Calculated properties

| crystal | symmetry | functional | result |
|---|---|---|---|
| TlAs3O8 | P-3 | DFT-r2SCAN | bulk modulus B 38 GPa |
| Mg3MoO6 | R-3 | r²SCAN+rVV10 | electron effective mass for density of states calculations 8.60 m0; hole density-of-states effective mass 8.99 m0; minimum energy separation to the next conduction band for states near the CBM 0.00 eV; smallest principal value of the conduction-band effective mass tensor 2.93 m0; largest principal value of the conduction-band effective mass tensor 3.57 m0; energy separation between the CBM and the opposite-spin conduction band edge 0.00 eV |
| monoclinic LaPdZn₁₁ | No. 12 | DFT-r2SCAN | cell volume per atom 15.9 Å3/atom |
| monoclinic Rh₆Ga₁₉ | No. 12 | DFT-r2SCAN | calculated energy gap 0.00 eV |
| (101̄0)-oriented trigonal Pd₂CuGa₆ surface | No. 164 | DFT-r2SCAN | specific surface energy 1.05 J/m^2 |
| (100)-oriented orthorhombic K₂AuBi surface | No. 63 | band alignment in G0W0 (on r²SCAN's bands) | quasiparticle ionisation energy (IE) from G_0W_0 2.69 eV; electron affinity χ at the G_0W_0 level 0.90 eV; G0W0 hole injection barrier from GaAs at the lowest-energy surface -3.04 eV; G0W0 limiting barrier height from GaAs -3.04 eV; conduction-band discontinuity ΔEC with respect to GaAs (one-shot GW, lowest-energy surface) 3.26 eV |
| monoclinic ZnScGaO₄ | No. 11 | DFT-r2SCAN | E_f -2.59 eV atom⁻¹ |
| delafossite AgInO₂ | - | DD-r²SCANH with spin-orbit coupling | minimum direct energy gap less the fundamental gap with the dielectric-dependent hybrid DD-r²SCANH 0.89 eV |